Calculated properties

## OPb2Ti6 (P-3m1, trigonal)
r²SCAN results
density: 7.97 g/cm³
energy above competing phases: -4 meV/atom
cohesive energy: 4.83 eV/atom
states at Fermi level: 0.77 per eV per atom

## CoNi2 (Cmcm, orthorhombic)
r²SCAN results
largest atomic moment: 2.03 μB
magnetisation: 1.21 T
size of the spin polarisation at Fermi level: 68 %
lead of parallel spins over the best other order: 38 meV per magnetic atom

## Ca5Cd2O8Sr (Cmmm, orthorhombic)
HSE06 results
calculated band gap: 3.32 eV

## Bi4CsInZr3 (P6/mmm, hexagonal)
r²SCAN+rVV10 results
mean surface energy of the equilibrium shape: 0.44 J/m²
share of the equilibrium shape on its main form of face: 54 %
flatness of the equilibrium shape: 2.71
elongation of the equilibrium shape: 1
sphericity of the equilibrium shape: 0.79
formation energy of a 5 nm particle: -0.170 eV per atom